{"formula": "zinc silicon nitride", "sg": "P-6m2", "case": "3 GPa", "xc": "PBE+D3(BJ)", "change in volume [%]": -2.780}
{"formula": "FeSbSe4", "sg": "P-6m2", "xc": "rev-vdW-DF2", "magnetic moment [μB/atom]": 0.30}